Computed values

We ran MEAM (force field) on L10 iron platinum (+3% axial strain along [100] at fixed cross-section) (remark: without LO-TO splitting) and found that its highest zone-center phonon is 214 cm⁻¹.

When CuCoP (space group F-43m) is calculated with DFT (r2SCAN) (remark: without LO-TO splitting), the highest zone-center phonon is 357 cm⁻¹.

We ran PET-OMat-S (machine-learned potential) on MgScZn (space group P-62m, hexagonal) and found that its formation energy is -0.22 eV per atom.

When BIn<sub>3</sub>P<sub>3</sub>Sb (space group Amm2, orthorhombic) is calculated with DFT (r2SCAN), the formation energy is -0.13 eV per atom.